DFT results

Calculations on Cd2Mg2SSe3 (P3m1) with SevenNet-0 (machine-learned potential) yield a volume of 28 Å³ per atom.
With DFT-PBEsol, we obtain for LaY3 (Pm-3m) a volume of 32 Å³ per atom.
With HISS, we obtain for La2NiGaC (P4/mmm) a volume of 21 Å³ per atom.
With SevenNet-0 (machine-learned potential), we obtain for La4O4TeS (Cmmm) a volume of 21 Å³ per atom.
With DFT-PBEsol, we obtain for Ba2Sb2O5 (P21/c) a volume of 17 Å³ per atom.
Calculations on antifluorite Rb2Te (Fm-3m) with WC yield a volume of 50 Å³ per atom.
Calculations on MgCdZnTe3 (Cm) with r2SCAN+rVV10 yield a volume of 32 Å³ per atom.
Calculations on HfZrRuZn (I4/mmm) with DFT-PBEsol yield a volume of 17 Å³ per atom.
With SCAN, we obtain for HfZrTa2V4Ge4 (I4mm) a volume of 16 Å³ per atom.
Calculations on Ba2CaSnSe3S (Pm) with PET-MAD-S 1.6 (machine-learned potential) yield a volume of 31 Å³ per atom.
Calculations on Zr3NiO (Cmcm) with DFT (r2SCAN) yield a volume of 16 Å³ per atom.
With DFT (r2SCAN), we obtain for MgIn2Se4 (Fd-3m) a volume of 26 Å³ per atom.